First-principles data

Formula; Space group; Theory; Remark; Net moment [μB/atom]
HoPdHS; P4/nmm; r2SCAN; 4f moments left out; 0.00